Within r2SCAN meta-GGA, an In atom (bonded to 6 O; 3.92 Å from the defect) at an O vacancy (charge +2; the missing O was bonded to 3 In; nearest metals In at 1.9 Å, In at 2.3 Å, In at 2.3 Å, Ga at 3.0 Å and Ga at 3.5 Å) in amorphous InGaZnO4 (cooled at 3 K/ps) (remark: not checked against measurements; a learned potential made the glass; without the cell's charged background, about 0.2 eV higher per unit of positive charge; with the core hole its sign may differ) is found to have an initial-state chemical shift of the In 1s binding energy from its mean in the defect-free film of 0.21 eV and a change in the atom's initial-state In 1s binding energy on introducing the defect of 0.18 eV.
Within r2SCAN meta-GGA, an In atom (bonded to 5 O; 3.68 Å from the defect) at interstitial H (charge -1; as H on metal; nearest metals Zn at 1.7 Å, In at 2.1 Å, Ga at 2.2 Å, In at 3.2 Å and In at 3.7 Å) in amorphous In-Ga-Zn-O (In:Ga:Zn = 4:1:1) (remark: not checked against measurements; a learned potential made the glass; usually not the lowest form at this charge; includes a lasting rearrangement of the glass; without the cell's charged background, about 0.2 eV higher per unit of positive charge; with the core hole its sign may differ) is found to have an initial-state chemical shift of the In 1s binding energy from its mean in the defect-free film of 0.43 eV and a change in the atom's initial-state In 1s binding energy on introducing the defect of 0.23 eV.
Within r2SCAN meta-GGA, an In atom (bonded to 5 O; 3.97 Å from the defect) at an O vacancy (charge 0; the missing O was bonded to 3 In; nearest metals In at 1.7 Å, In at 2.1 Å, In at 2.3 Å, In at 3.3 Å and In at 4.0 Å) in a-In2O3 (remark: not checked against measurements; a learned potential made the glass; the structure isn't a minimum in HSE06; it may ionize in a larger cell; with the core hole its sign may differ) is found to have an initial-state chemical shift of the In 1s binding energy from its mean in the defect-free film of -0.10 eV and a change in the atom's initial-state In 1s binding energy on introducing the defect of 0.14 eV.